DFT-HSE06 run on Na2AgTlF6 (space group R3), -2% biaxial strain in the (11-20) plane finished: calculated smallest direct gap = 2.911 eV, strain-induced change in total energy = 2.484 meV per atom, mean in-plane normal stress in the tension-positive convention = -1.074 GPa
DSH run on C6H18SSi2 (space group C2/c), at 8 GPa finished: calculated smallest direct gap = 7.481 eV
DFT (LDA) run on Sn2HfGeO6 (space group R3, no. 146), same cell size and shape as Sn2HfSiO6 finished: calculated smallest direct gap = 2.589 eV
DFT-r2SCAN run on Mg6S2Se3Te (space group Pm) finished: calculated smallest direct gap = 2.378 eV
DFT-PBEsol run on H6InGaN2F6 (space group Cm, no. 8) finished: calculated smallest direct gap = 4.809 eV
DFT-r2SCAN run on MgBeZn4S6 (space group Cm, no. 8), under uniaxial strain of -2% in the [100] direction finished: calculated smallest direct gap = 3.262 eV
DFT-PBEsol run on HgAlN3O6 (space group R3, no. 146) finished: calculated smallest direct gap = 2.392 eV
r2SCAN0 run on C13H16Ru (space group P-1), at 2 GPa finished: calculated smallest direct gap = 5.168 eV
HSE06+D3(BJ) run on AgC4N3 (space group Ima2, no. 46) finished: calculated smallest direct gap = 4.726 eV, median of the optical transition energies = 8.299 eV
r2SCANh run on In2Al2STe3 (space group P3m1, no. 156), (0001)-plane biaxial strain: +1% finished: calculated smallest direct gap = 1.208 eV
evGW0@r2SCAN run on Sn3SiS4Se4 (space group P2/m, no. 10), same cell size and shape as Sn3GeS4Se4 finished: calculated smallest direct gap = 1.926 eV
SCAN run on Pb4SrTe5 (space group R-3m, no. 166), (0001) biaxial strain, ε∥ = +1.6%, ε⊥ = 0 finished: calculated smallest direct gap = 1.215 eV